Simulation summary

We ran HSE06 hybrid DFT on S on C's site next to interstitial C in 4H-SiC (P63mc) (remark: S_C–C_i(+3) is lower with its parts further apart; the host may rearrange around S_C–C_i(+3)) and found that its binding energy (positive if they attract) (Fermi level at the valence band's top) is -2.69 eV. We ran HSE06 hybrid DFT on the (100) face of Ba4HfTi3O12 (barium hafnium titanium oxide) (I4mm, #107) (top layer Ba4O4, then HfTi3O8, from the bulk band edges) and found that its electron affinity is 0.25 eV.